Relaxed structures from a DFT study of these cases:
- a regular Si-Si bond with added H near the interface of SiO2 on Si0.75Ge0.25(001) strained to Si
- a regular Si-Si bond near the interface of SiO2 on Si0.75Ge0.25(001) strained to Si

They can include metastable forms and reference structures, such as a clean host or a free molecule. Learned potentials proposed many of the starting structures, and made any amorphous part.

A periodic cell (Ge20H7O69Si113, net moment 1 μB), relaxed in r2SCAN:
209
Lattice="10.8886 0 0 0 10.8886 0 0.5327 0.1803 30.2467" pbc="T T T"
O 2.82 8.186 0.148
O 8.34 2.7 0.24
Si 4.393 4.111 0.649
Si 1.663 7.093 0.593
Si 3.937 9.311 0.626
Si 1.281 1.26 0.712
Si 7.453 7.361 0.738
Si 9.137 9.088 0.725
Si 7.253 1.566 0.756
Si 9.46 3.764 0.827
Si 2.806 5.407 1.847
Si 8.328 5.508 1.942
Si 0.091 8.19 1.948
Si 5.585 8.186 1.923
Si 2.828 0.023 1.966
Si 5.682 2.756 2.045
Si 8.288 10.833 2.073
Si 0.057 2.596 2.175
Si 4.207 6.761 3.24
Si 4.22 1.384 3.312
Si 1.504 4.056 3.314
Si 1.469 9.532 3.325
Si 7.008 4.132 3.374
Si 9.702 6.786 3.355
Si 6.854 9.531 3.388
Si 9.616 1.253 3.495
Si 2.87 8.149 4.63
Si 2.878 2.736 4.693
Ge 0.136 5.39 4.745
Ge 5.534 5.421 4.709
Si 8.295 8.161 4.687
Si 8.313 2.729 4.752
Ge 0.121 10.793 4.816
Ge 5.509 10.885 4.771
Ge 1.518 1.365 6.12
Ge 6.937 1.382 6.15
Si 4.199 4.053 6.127
Ge 1.539 6.809 6.106
Ge 6.938 6.803 6.11
Si 4.153 9.47 6.114
Si 9.661 4.027 6.153
Si 9.611 9.447 6.163
Si 5.551 2.728 7.518
Si 11.012 2.687 7.525
Si 2.874 5.415 7.508
Si 8.29 5.391 7.484
Si 5.538 8.15 7.491
Si 11.003 8.124 7.503
Si 2.837 10.838 7.499
Si 8.295 10.851 7.516
Si 4.185 1.344 8.822
Si 1.517 4.031 8.846
Si 9.638 6.753 8.828
Si 6.92 9.48 8.843
Si 9.642 1.329 8.89
Si 6.951 4.043 8.877
Si 4.2 6.796 8.885
Si 1.474 9.482 8.862
Si 2.879 2.695 10.219
Ge 10.984 5.357 10.196
Si 8.299 8.12 10.181
Si 2.833 8.16 10.249
Ge 5.517 10.846 10.192
Si 8.297 2.69 10.266
Ge 5.574 5.404 10.26
Ge 10.993 10.821 10.28
Ge 6.886 1.31 11.634
Si 4.211 4.019 11.636
Ge 1.454 6.748 11.612
Si 9.595 9.421 11.623
Si 4.165 9.537 11.633
Ge 1.545 1.336 11.651
Si 9.675 4.017 11.652
Ge 6.986 6.795 11.664
Si 5.558 8.217 12.944
Si 11.052 2.683 13.018
Si 2.851 5.377 12.966
Si 8.363 5.381 13.037
Si 10.917 8.055 13.005
Si 8.215 10.748 12.968
Si 5.52 2.673 13.054
Si 2.867 10.864 13.105
Si 9.623 1.227 14.197
Si 4.194 6.844 14.204
Si 7.003 3.98 14.316
Si 1.434 9.387 14.292
Si 1.562 4.029 14.389
Si 6.861 9.47 14.439
Si 4.189 1.383 14.536
Si 9.624 6.74 14.509
Ge 5.705 5.569 15.451
Si 8.397 2.6 15.631
Si 10.893 10.696 15.553
Si 2.851 8.118 15.655
Ge 11.122 5.394 15.816
Si 8.189 8.105 15.84
Si 3.041 2.948 15.932
Ge 5.606 10.922 15.899
O 1.032 0.829 16.321
Si 10.068 3.597 16.93
Si 4.295 4.587 16.999
Si 7.351 1.164 17.15
Si 1.885 6.556 17.104
Si 4.006 9.578 17.054
Si 9.403 9.685 17.051
Si 0.793 1.985 17.43
O 2.304 2.599 17.413
H 6.04 6.35 17.433
O 3.133 5.603 17.589
O 8.395 10.869 17.633
H 3.025 10.479 17.723
Ge 7.097 7.394 17.886
O 5.178 4.038 18.252
H 9.571 3.96 18.27
O 6.953 2.085 18.445
O 1.216 7.213 18.439
O 10.041 8.903 18.354
Si 5.368 8.732 18.72
O 11.198 1.244 18.785
Si 6.423 3.47 19.107
Si 10.747 7.687 19.174
O 7.62 4.57 19.262
O 9.761 6.392 19.309
O 5.806 10.094 19.526
Si 8.172 6.086 19.565
O 4.739 7.696 19.833
Si 10.937 1.346 20.373
O 5.863 3.138 20.574
O 11.151 8.264 20.63
O 9.351 1.304 20.76
O 0.695 2.739 20.843
O 0.721 10.908 21.035
Si 5.615 10.548 21.068
O 4.584 0.888 21.183
O 3.281 3.138 21.196
O 7.953 6.363 21.154
Si 4.618 7.77 21.448
Si 4.71 2.472 21.482
O 7.045 0.156 21.605
O 1.611 5.101 21.638
Si 10.953 9.537 21.607
Si 1.798 3.477 21.758
O 3.098 7.384 21.829
O 9.355 9.789 21.792
Si 8.614 0.344 21.852
O 5.023 9.281 21.898
O 5.597 6.717 22.176
Si 7.081 6.175 22.505
Si 2.36 6.169 22.597
O 5.188 2.689 23.012
O 7.05 4.615 22.953
O 0.747 9.234 23.03
O 1.538 2.911 23.245
O 8.787 0.989 23.318
O 3.494 5.311 23.375
O 1.353 6.77 23.699
O 7.675 7.057 23.721
Si 6.223 3.572 23.884
H 2.001 3.287 24.002
Si 0.667 8.139 24.21
O 10.033 7.801 24.551
Si 8.088 1.219 24.749
O 7.189 2.565 24.696
Si 3.923 5.154 24.916
O 5.367 4.439 24.951
Si 8.604 7.273 25.025
O 7.188 10.801 25.138
O 2.758 4.2 25.532
O 1.392 8.712 25.516
O 4.002 6.602 25.611
O 9.291 1.445 25.803
O 8.748 5.846 25.791
O 5.457 8.827 25.949
O 7.993 8.407 26.011
H 2.859 10.678 26.135
Si 6.886 9.579 26.172
O 0.739 2.7 26.371
Si 4.539 7.694 26.68
Si 2.168 9.508 26.687
Si 2.011 3.584 26.828
Si 10.148 2.254 26.898
O 9.36 3.632 27.248
Si 8.958 5.206 27.263
O 3.265 8.467 27.313
O 3.076 2.642 27.59
O 5.236 4.188 27.671
O 6.902 10.232 27.655
O 1.59 4.823 27.765
O 5.392 6.866 27.792
O 1.103 10.005 27.8
O 5.335 1.479 27.976
O 10.144 6.056 27.995
O 10.36 1.225 28.138
O 7.571 5.354 28.068
Si 4.527 2.847 28.264
Si 5.993 5.465 28.349
Si 6.126 0.271 28.724
Si 0.575 5.543 28.792
Si 11.011 10.785 28.819
O 9.898 9.747 29.391
O 1.393 6.739 29.501
H 7.699 7.315 29.55
O 5.086 10.22 29.537
O 7.204 0.97 29.691
H 2.324 2.356 29.938
O 4.384 3.133 29.853
O 10.956 4.44 29.85
O 5.749 5.375 29.955
O 0.92 0.322 30.155

A periodic cell (Ge20H7O69Si113, charge -1), relaxed in r2SCAN:
209
Lattice="10.8886 0 0 0 10.8886 0 0.5327 0.1803 30.2467" pbc="T T T"
O 2.821 8.199 0.146
O 8.334 2.71 0.242
Si 4.408 4.116 0.635
Si 1.664 7.103 0.595
Si 3.942 9.32 0.628
Si 1.289 1.28 0.711
Si 9.149 9.104 0.742
Si 7.254 1.568 0.759
Si 9.448 3.779 0.837
Si 7.459 7.377 0.755
Si 2.816 5.414 1.84
Si 5.586 8.202 1.937
Si 2.832 0.039 1.97
Si 8.327 5.524 1.965
Si 0.101 8.203 1.964
Si 5.687 2.77 2.051
Si 8.294 10.849 2.088
Si 0.051 2.605 2.176
Si 4.22 1.403 3.325
Si 1.506 4.071 3.314
Si 4.206 6.773 3.252
Si 1.474 9.552 3.343
Si 7.004 4.151 3.396
Si 9.706 6.805 3.374
Si 6.856 9.55 3.404
Si 9.615 1.274 3.515
Si 2.879 2.76 4.708
Ge 5.533 5.446 4.739
Si 2.874 8.167 4.651
Si 8.299 8.186 4.708
Si 8.313 2.751 4.778
Ge 0.145 5.409 4.758
Ge 0.125 10.819 4.839
Ge 5.513 10.909 4.788
Ge 1.521 1.396 6.146
Ge 1.539 6.832 6.131
Ge 6.941 6.84 6.139
Si 4.157 9.495 6.136
Ge 6.934 1.406 6.179
Si 4.194 4.076 6.156
Si 9.665 4.056 6.174
Si 9.611 9.475 6.191
Si 2.875 5.446 7.542
Si 8.296 5.424 7.508
Si 11.001 8.148 7.533
Si 5.546 8.194 7.53
Si 2.844 10.868 7.521
Si 11.017 2.724 7.556
Si 5.547 2.751 7.551
Si 8.294 10.88 7.552
Si 4.186 1.364 8.866
Si 9.642 1.367 8.92
Si 1.516 4.067 8.892
Si 6.95 4.081 8.897
Si 4.211 6.829 8.914
Si 9.632 6.786 8.87
Si 1.479 9.513 8.882
Si 6.916 9.532 8.908
Ge 10.983 5.399 10.25
Si 8.285 8.146 10.234
Si 2.886 2.724 10.259
Si 8.296 2.741 10.294
Ge 5.587 5.441 10.294
Si 2.857 8.211 10.27
Ge 5.515 10.9 10.286
Ge 10.997 10.852 10.299
Ge 1.493 6.797 11.625
Si 9.593 9.465 11.649
Ge 1.54 1.363 11.68
Ge 6.885 1.416 11.713
Si 4.216 4.062 11.67
Si 9.655 4.058 11.702
Ge 6.96 6.84 11.733
Si 4.182 9.538 11.712
Si 11.035 2.706 13.041
Si 2.869 5.423 12.987
Si 10.952 8.107 13.007
Si 8.202 10.798 12.992
Si 8.351 5.434 13.101
Si 5.47 8.14 13.076
Si 2.875 10.906 13.139
Si 5.541 2.803 13.171
Si 9.603 1.263 14.235
Si 1.432 9.438 14.326
Si 1.562 4.049 14.376
Si 6.85 9.489 14.419
Si 7.008 4.141 14.524
Si 4.136 6.72 14.517
Si 9.674 6.799 14.509
Si 4.193 1.434 14.573
H 3.301 5.644 15.482
Si 10.905 10.754 15.583
Si 8.402 2.643 15.684
Si 2.802 8.199 15.741
Ge 11.152 5.425 15.817
Si 8.293 8.234 15.795
Si 3.049 3.021 15.948
Ge 5.863 5.757 15.886
Ge 5.605 10.928 15.9
O 1.076 0.902 16.287
Si 10.091 3.638 16.955
Si 7.324 1.173 17.149
Si 4.213 4.674 17.08
Si 3.981 9.647 17.108
Si 9.432 9.764 17.095
Si 1.889 6.57 17.158
Si 0.816 2.026 17.423
O 2.321 2.644 17.434
Ge 7.002 7.2 17.524
O 8.386 10.912 17.665
O 3.074 5.637 17.826
H 3.098 10.577 17.869
H 9.635 3.992 18.313
O 5.025 3.99 18.35
O 9.999 8.965 18.42
O 6.832 2.032 18.451
O 1.119 7.214 18.453
Si 5.375 8.576 18.604
O 11.214 1.23 18.754
Si 6.325 3.43 19.098
O 7.558 4.496 19.18
O 9.625 6.412 19.231
Si 10.653 7.677 19.171
Si 8.036 6.045 19.398
O 5.963 9.871 19.465
O 4.796 7.553 19.768
Si 10.925 1.266 20.334
O 5.861 3.12 20.608
O 9.335 1.211 20.711
O 11.056 8.163 20.668
O 0.669 2.637 20.882
O 4.645 0.806 21.016
O 7.772 6.351 20.994
Si 5.65 10.432 20.952
O 0.702 10.812 20.972
O 3.262 2.995 21.233
Si 4.588 7.693 21.367
Si 4.721 2.365 21.452
O 1.598 4.999 21.615
Si 10.935 9.469 21.604
O 7.038 10.938 21.587
O 3.059 7.299 21.723
Si 8.599 0.287 21.831
Si 1.785 3.378 21.771
O 4.954 9.221 21.789
O 9.353 9.743 21.857
O 5.531 6.692 22.212
Si 7.029 6.13 22.414
Si 2.339 6.103 22.534
O 7.002 4.57 22.879
O 5.205 2.551 22.994
O 0.777 9.2 23.015
O 8.754 0.994 23.273
O 1.515 2.861 23.279
O 3.472 5.269 23.34
O 1.343 6.72 23.644
O 7.71 6.985 23.616
Si 6.205 3.517 23.826
H 1.981 3.265 24.018
Si 0.671 8.087 24.174
O 10.03 7.764 24.503
Si 8.095 1.222 24.72
O 7.201 2.572 24.681
O 5.341 4.381 24.894
Si 3.921 5.138 24.874
Si 8.592 7.234 24.944
O 7.198 10.808 25.136
O 2.75 4.224 25.539
O 1.381 8.631 25.504
O 4.042 6.591 25.558
O 9.318 1.449 25.754
O 8.734 5.826 25.752
O 7.965 8.377 25.919
O 5.445 8.841 25.942
Si 6.89 9.57 26.146
H 2.833 10.621 26.087
O 0.758 2.703 26.381
Si 4.547 7.678 26.648
Si 2.151 9.455 26.659
Si 2.033 3.584 26.837
Si 10.158 2.248 26.871
O 9.362 3.623 27.221
Si 8.972 5.201 27.226
O 3.258 8.424 27.288
O 3.114 2.635 27.569
O 5.285 4.169 27.648
O 6.926 10.204 27.643
O 1.624 4.801 27.807
O 5.405 6.85 27.757
O 1.09 9.971 27.77
O 10.179 6.046 27.932
O 5.366 1.461 27.963
O 10.356 1.204 28.102
O 7.601 5.369 28.057
Si 4.566 2.836 28.246
Si 6.019 5.46 28.329
Si 6.153 0.251 28.716
Si 0.581 5.547 28.787
Si 11.026 10.78 28.798
O 9.917 9.759 29.407
O 1.384 6.753 29.502
O 5.105 10.21 29.531
H 7.711 7.327 29.565
O 7.222 0.958 29.69
O 4.42 3.129 29.833
O 10.923 4.468 29.849
O 5.761 5.377 29.933
H 2.347 2.409 29.973
O 0.971 0.349 30.098

A periodic cell (Ge20H7O69Si113, net moment 1 μB), relaxed in r2SCAN:
209
Lattice="10.8886 0 0 0 10.8886 0 0.5327 0.1803 30.2467" pbc="T T T"
O 2.811 8.204 0.156
O 8.325 2.716 0.251
Si 4.398 4.121 0.642
Si 1.654 7.108 0.598
Si 3.933 9.325 0.632
Si 1.277 1.285 0.715
Si 9.137 9.108 0.746
Si 7.246 1.573 0.765
Si 9.441 3.784 0.84
Si 7.448 7.382 0.759
Si 2.805 5.421 1.846
Si 5.576 8.207 1.942
Si 2.823 0.045 1.973
Si 8.316 5.529 1.967
Si 0.09 8.208 1.966
Si 5.677 2.774 2.055
Si 8.285 10.854 2.094
Si 0.043 2.612 2.182
Si 4.21 1.409 3.327
Si 1.496 4.077 3.319
Si 4.196 6.78 3.257
Si 1.463 9.558 3.343
Si 6.993 4.156 3.398
Si 9.694 6.811 3.376
Si 6.845 9.556 3.407
Si 9.606 1.28 3.519
Si 2.869 2.765 4.709
Ge 5.521 5.449 4.74
Si 2.863 8.175 4.652
Si 8.288 8.191 4.709
Si 8.303 2.758 4.778
Ge 0.132 5.415 4.76
Ge 0.116 10.823 4.841
Ge 5.502 10.914 4.789
Ge 1.51 1.402 6.146
Ge 1.529 6.837 6.128
Ge 6.927 6.845 6.138
Si 4.144 9.505 6.138
Ge 6.924 1.411 6.177
Si 4.184 4.079 6.159
Si 9.652 4.062 6.175
Si 9.601 9.479 6.191
Si 2.86 5.448 7.54
Si 8.282 5.431 7.507
Si 5.532 8.2 7.527
Si 10.996 8.155 7.529
Si 2.833 10.88 7.526
Si 8.285 10.887 7.549
Si 11.002 2.727 7.554
Si 5.54 2.753 7.553
Si 4.177 1.374 8.876
Si 9.629 1.372 8.92
Si 1.501 4.068 8.888
Si 6.942 4.082 8.898
Si 4.194 6.834 8.908
Si 9.627 6.792 8.86
Si 1.467 9.524 8.882
Si 6.905 9.537 8.898
Ge 10.961 5.391 10.242
Si 8.289 8.163 10.216
Si 2.87 2.737 10.265
Si 8.287 2.743 10.298
Ge 5.563 5.438 10.283
Si 2.835 8.209 10.264
Ge 5.514 10.905 10.285
Ge 10.987 10.863 10.3
Ge 1.443 6.82 11.618
Si 9.577 9.482 11.646
Ge 1.534 1.367 11.688
Ge 6.871 1.428 11.719
Si 4.201 4.073 11.683
Si 9.648 4.055 11.711
Ge 6.985 6.815 11.691
Si 4.157 9.547 11.696
Si 2.849 5.45 13.009
Si 10.915 8.117 13.006
Si 5.564 8.205 12.996
Si 8.206 10.825 12.99
Si 11.041 2.717 13.056
Si 8.339 5.427 13.111
Si 2.865 10.901 13.147
Si 5.521 2.814 13.181
H 4.31 5.164 14.232
Si 9.612 1.271 14.257
Si 1.429 9.413 14.317
Si 1.555 4.072 14.411
Si 4.297 6.83 14.38
Si 6.876 9.514 14.442
Si 6.979 4.144 14.53
Si 9.649 6.804 14.51
Si 4.188 1.428 14.572
Si 10.918 10.745 15.601
Si 8.381 2.642 15.702
Si 2.807 8.113 15.693
Ge 11.087 5.411 15.834
Si 8.29 8.232 15.82
Si 3.05 3.002 15.945
Ge 5.853 5.784 15.931
Ge 5.583 10.917 15.915
O 1.09 0.898 16.294
Si 10.078 3.609 16.987
Si 4.241 4.62 17.107
Si 1.822 6.56 17.143
Si 3.974 9.573 17.08
Si 9.438 9.763 17.114
Si 7.311 1.163 17.167
Si 0.827 2.012 17.443
O 2.328 2.647 17.438
Ge 7.013 7.22 17.578
O 3.043 5.604 17.675
O 8.385 10.909 17.669
H 3.012 10.476 17.773
H 9.642 3.974 18.347
O 5.04 3.988 18.379
O 10.007 8.965 18.435
O 6.831 2.029 18.466
O 1.133 7.232 18.454
Si 5.362 8.578 18.629
O 0.343 1.213 18.767
Si 6.348 3.422 19.136
O 7.569 4.498 19.188
O 9.643 6.412 19.24
Si 10.663 7.685 19.195
Si 8.057 6.043 19.432
O 5.912 9.899 19.459
O 4.775 7.552 19.778
Si 10.943 1.265 20.355
O 5.875 3.118 20.635
O 9.353 1.214 20.722
O 11.076 8.17 20.682
O 0.693 2.643 20.874
O 4.644 0.815 21.049
O 7.793 6.343 21.019
Si 5.644 10.441 20.967
O 0.722 10.813 20.993
O 3.278 3.017 21.239
Si 4.585 7.692 21.386
Si 4.725 2.373 21.485
O 1.603 5.007 21.625
Si 10.95 9.474 21.63
O 7.053 10.931 21.56
O 3.057 7.304 21.742
Si 8.607 0.289 21.84
Si 1.796 3.387 21.782
O 4.965 9.218 21.798
O 9.366 9.747 21.866
O 5.537 6.682 22.203
Si 7.033 6.129 22.439
Si 2.339 6.106 22.558
O 7.006 4.57 22.898
O 5.207 2.56 23.022
O 0.787 9.198 23.038
O 8.738 1.001 23.278
O 1.525 2.856 23.281
O 3.477 5.272 23.355
O 7.698 6.996 23.634
O 1.341 6.718 23.664
Si 6.21 3.524 23.857
H 1.975 3.259 24.031
Si 0.667 8.084 24.199
O 10.022 7.762 24.506
Si 8.092 1.222 24.734
O 7.204 2.576 24.706
O 5.344 4.395 24.915
Si 3.918 5.141 24.894
Si 8.586 7.239 24.963
O 7.194 10.808 25.142
O 2.747 4.22 25.546
O 1.368 8.623 25.533
O 4.029 6.596 25.575
O 9.322 1.442 25.76
O 8.723 5.827 25.762
O 7.966 8.384 25.936
O 5.444 8.84 25.948
H 2.82 10.622 26.09
Si 6.885 9.573 26.157
O 0.752 2.706 26.386
Si 4.543 7.683 26.662
Si 2.146 9.459 26.676
Si 2.026 3.585 26.846
Si 10.153 2.248 26.879
O 9.352 3.621 27.226
Si 8.962 5.199 27.236
O 3.258 8.435 27.304
O 3.103 2.636 27.581
O 5.271 4.176 27.66
O 6.918 10.21 27.652
O 1.618 4.806 27.812
O 5.402 6.856 27.769
O 1.09 9.978 27.791
O 10.169 6.046 27.94
O 5.359 1.468 27.974
O 10.351 1.21 28.114
O 7.593 5.367 28.07
Si 4.555 2.84 28.257
Si 6.011 5.463 28.339
Si 6.145 0.256 28.723
Si 0.574 5.55 28.791
Si 11.016 10.784 28.809
O 9.905 9.762 29.413
O 1.375 6.757 29.508
O 5.097 10.215 29.54
H 7.697 7.331 29.57
O 7.214 0.959 29.701
O 4.407 3.133 29.845
O 10.92 4.472 29.858
O 5.753 5.382 29.945
H 2.331 2.41 29.972
O 0.949 0.35 30.121

A periodic cell (Ge20H7O69Si113, charge +1), relaxed in r2SCAN:
209
Lattice="10.8886 0 0 0 10.8886 0 0.5327 0.1803 30.2467" pbc="T T T"
O 8.328 2.714 0.244
O 2.816 8.2 0.154
Si 4.404 4.115 0.631
Si 1.658 7.104 0.587
Si 3.937 9.322 0.625
Si 1.284 1.278 0.704
Si 9.143 9.105 0.739
Si 7.251 1.569 0.754
Si 9.446 3.782 0.827
Si 7.453 7.379 0.75
Si 2.813 5.418 1.838
Si 5.582 8.205 1.934
Si 2.83 0.043 1.966
Si 5.685 2.772 2.048
Si 8.323 5.527 1.958
Si 0.096 8.205 1.958
Si 8.292 10.852 2.086
Si 0.048 2.61 2.169
Si 4.204 6.778 3.249
Si 4.216 1.407 3.318
Si 1.5 4.075 3.307
Si 1.47 9.557 3.334
Si 7.001 4.155 3.389
Si 9.7 6.809 3.366
Si 6.852 9.554 3.397
Si 9.613 1.281 3.509
Si 2.872 8.176 4.643
Si 2.874 2.766 4.698
Ge 0.139 5.414 4.748
Ge 5.533 5.45 4.732
Si 8.297 8.191 4.699
Si 8.312 2.76 4.77
Ge 0.123 10.824 4.83
Ge 5.509 10.913 4.779
Ge 1.517 1.401 6.138
Si 4.187 4.084 6.143
Ge 1.534 6.838 6.116
Ge 6.942 6.845 6.132
Si 4.155 9.503 6.13
Ge 6.93 1.413 6.164
Si 9.662 4.064 6.169
Si 9.608 9.482 6.179
Si 11.013 2.729 7.548
Si 5.542 2.759 7.532
Si 8.3 5.435 7.507
Si 2.867 5.452 7.528
Si 5.544 8.198 7.519
Si 11.003 8.158 7.516
Si 2.844 10.88 7.516
Si 8.29 10.889 7.536
Si 4.185 1.382 8.859
Si 9.634 1.374 8.907
Si 1.513 4.073 8.882
Si 6.94 4.088 8.878
Si 4.202 6.834 8.9
Si 9.646 6.801 8.865
Si 1.475 9.523 8.87
Si 6.915 9.539 8.888
Si 8.295 8.168 10.213
Si 2.885 2.743 10.257
Si 8.275 2.745 10.271
Ge 5.573 5.441 10.279
Ge 10.996 5.409 10.251
Si 2.853 8.217 10.257
Ge 5.52 10.913 10.263
Ge 10.992 10.86 10.283
Ge 1.493 6.82 11.643
Si 9.594 9.482 11.641
Ge 1.541 1.37 11.662
Ge 6.88 1.418 11.704
Si 4.228 4.059 11.685
Si 9.618 4.085 11.668
Ge 6.971 6.837 11.687
Si 4.164 9.572 11.682
Si 10.976 2.69 12.979
Si 2.948 5.486 13.014
Si 10.93 8.114 13.011
Si 5.56 8.24 12.995
Si 8.219 10.826 12.983
Si 8.321 5.442 13.098
Si 2.839 10.894 13.136
Si 5.543 2.793 13.182
Si 1.346 4.264 14.181
Si 9.593 1.287 14.26
Si 1.414 9.427 14.331
Si 4.276 6.898 14.385
Si 6.9 9.511 14.43
Si 6.991 4.135 14.526
Si 9.619 6.827 14.499
Si 4.234 1.349 14.555
H 2.215 3.351 15.181
Si 10.906 10.77 15.592
Si 8.404 2.661 15.728
Si 2.82 8.17 15.71
Ge 11.059 5.46 15.837
Si 8.277 8.233 15.836
Ge 5.781 5.748 15.855
Ge 5.626 10.883 15.919
Si 3.299 2.752 16.24
O 1.088 0.941 16.263
Si 10.13 3.62 17.002
Si 1.826 6.59 17.123
Si 3.982 9.607 17.109
Si 9.437 9.779 17.125
Si 7.316 1.174 17.166
Si 4.273 4.638 17.185
Si 0.834 1.975 17.485
Ge 6.956 7.175 17.536
O 2.393 2.49 17.595
O 2.996 5.56 17.638
O 8.383 10.923 17.683
H 3.051 10.55 17.79
O 6.767 2.047 18.427
H 9.719 4.022 18.357
O 1.119 7.222 18.438
O 10.02 8.982 18.431
O 5.08 4.114 18.488
Si 5.352 8.567 18.642
O 11.165 1.149 18.752
Si 6.376 3.429 19.177
O 7.633 4.459 19.195
O 9.618 6.436 19.205
Si 10.658 7.691 19.192
Si 8.048 6.027 19.423
O 5.94 9.866 19.47
O 4.75 7.536 19.77
Si 10.941 1.233 20.36
O 9.358 1.2 20.746
O 5.921 3.076 20.663
O 11.076 8.155 20.677
O 0.735 2.613 20.811
O 4.662 0.792 21.047
O 7.77 6.34 20.998
Si 5.657 10.413 20.981
O 0.733 10.788 20.989
O 3.309 3.004 21.216
Si 4.567 7.669 21.386
Si 4.745 2.347 21.5
O 1.61 4.977 21.607
Si 10.963 9.453 21.643
O 7.065 10.899 21.575
O 3.041 7.282 21.735
Si 1.818 3.359 21.753
O 4.959 9.192 21.794
Si 8.616 0.269 21.866
O 9.382 9.731 21.88
O 5.523 6.653 22.186
Si 7.022 6.114 22.433
Si 2.331 6.077 22.554
O 7.005 4.554 22.885
O 5.211 2.539 23.036
O 0.812 9.17 23.038
O 1.533 2.805 23.239
O 8.744 0.987 23.295
O 3.474 5.251 23.347
O 7.685 6.985 23.621
O 1.325 6.683 23.654
Si 6.215 3.515 23.862
H 1.962 3.203 24.005
Si 0.663 8.053 24.198
O 10.008 7.753 24.471
O 7.214 2.574 24.71
Si 8.091 1.213 24.751
O 5.349 4.394 24.908
Si 3.916 5.129 24.889
Si 8.579 7.229 24.95
O 7.184 10.803 25.143
O 2.749 4.199 25.534
O 1.35 8.578 25.542
O 4.021 6.586 25.565
O 8.724 5.82 25.75
O 9.319 1.427 25.777
O 7.964 8.376 25.921
O 5.44 8.829 25.94
H 2.801 10.592 26.051
Si 6.88 9.562 26.152
O 0.753 2.696 26.38
Si 4.538 7.672 26.653
Si 2.137 9.438 26.665
Si 2.028 3.574 26.839
Si 10.157 2.244 26.884
O 9.357 3.619 27.223
Si 8.965 5.197 27.227
O 3.256 8.425 27.299
O 3.105 2.628 27.58
O 6.919 10.195 27.649
O 5.275 4.166 27.654
O 1.621 4.8 27.8
O 5.398 6.846 27.76
O 1.091 9.973 27.781
O 10.173 6.045 27.93
O 5.364 1.461 27.967
O 10.361 1.214 28.125
O 7.596 5.367 28.061
Si 4.558 2.831 28.25
Si 6.014 5.457 28.329
Si 6.149 0.248 28.715
Si 0.578 5.548 28.778
Si 11.024 10.779 28.804
O 9.91 9.759 29.409
O 1.381 6.751 29.501
O 5.099 10.213 29.536
H 7.701 7.327 29.563
O 7.218 0.951 29.696
O 4.414 3.123 29.841
O 10.924 4.472 29.849
O 5.759 5.377 29.937
H 2.335 2.405 29.961
O 0.962 0.334 30.119
